First-principles data

formula	symmetry	case	functional	remark	surface energy per unit area [J/m2]
alpha-Ta5Si3 (112) surface	-	-	r2SCAN	-	2.42
GaSn2Bi (001) surface	I-42d	-	r2SCAN+rVV10	-	0.62
La2BiO2	I4/mmm	(103) surface	r2SCAN	-	0.72
AcAs5 (100) surface	P2_1/m	-	r2SCAN	-	0.30
Cu2CdSnTe4 (213) surface	I-4	-	r2SCAN	-	0.38
Ti4Cd2O (20-1) surface	C2/m	-	r2SCAN	-	1.73
FeSi26C27 (111) surface	F-43m	-	r2SCAN	-	3.21
Ni2Rh3 (20-1) surface	C2/m	-	r2SCAN	-	2.54
TlSbTe2 (0001) surface	R-3m	-	r2SCAN	-	0.19
RhGa3 (111) surface	P4_2/mnm	-	r2SCAN	-	0.91
ScHfRu2 (211) surface	Fm-3m	-	r2SCAN+rVV10	-	2.85
TmPt2Si (301) surface	Pnma	-	r2SCAN	-	1.62
ordered BeSn0.875Si0.125As2 (101) surface	I-4	-	r2SCAN	may be polar	0.92
ReGaGe (103) surface	I4mm	-	r2SCAN	-	2.06
InBF4 (201) surface	Pnma	-	r2SCAN+rVV10	-	0.21
double perovskite Ba2ScTaO6 (210) surface	Fm-3m	-	r2SCAN	-	1.39
elpasolite Rb2NaYF6	Fm-3m	(100) surface, another cut	r2SCAN	-	0.50
CaNi2Ge2 (001) surface	I4/mmm	without spin polarization	r2SCAN	-	1.19
PrIn2Bi (001) surface	P4/mmm	-	r2SCAN	-	0.57
Sr2Zn2As3 (40-3) surface	C2/m	-	r2SCAN	-	0.69
Sc6AsSe5	C2/m	(10-1) surface	PBEsol	-	0.56
cubic perovskite BaVO3 (211) surface	-	-	r2SCAN	-	0.52
LiTa5Ru6 (123) surface	Immm	-	r2SCAN	-	2.45
LaCu3Si2	C2/m	(20-1) surface	r2SCAN	-	1.20
Na2In2GeSe6 (111) surface	Cc	-	r2SCAN+rVV10	-	0.43
KScO2 (10-17) surface	R-3m	-	r2SCAN	-	0.75
ScRu2Sb (331) surface	Fm-3m	-	r2SCAN+rVV10	-	2.39
Hf2Ta2Rh (105) surface	I4/mmm	-	r2SCAN	-	2.19
K3BP2	C2/c	(111) surface	r2SCAN+rVV10	-	0.34
MnGeO3 ilmenite (0001) surface	-	-	r2SCAN+U	-	0.81
AgZnAl2 (10-17) surface	R3m	-	r2SCAN	-	0.94
Cu4Ga (121) surface	I4/m	-	r2SCAN	-	1.33